Simulation summary

An O atom (bonded to 3 In; 2.78 Å from the defect) at interstitial H (charge +1; as a hydroxyl; nearest metals In at 2.5 Å, In at 2.6 Å, In at 2.7 Å, In at 2.8 Å and In at 2.9 Å) in In₂O₃ (amorphous) was studied in r²SCAN (remark: such values missed their lab check; a learned potential made the glass; the sign means little, as η is near 1), where its NQCC C_Q for ¹⁷O equals 4.75 MHz and its electric field gradient asymmetry parameter equals 0.97.